First-principles data

When Mg₆Ir₂Au [#164] is calculated with LDA, the ΔHf is -0.35 eV atom⁻¹.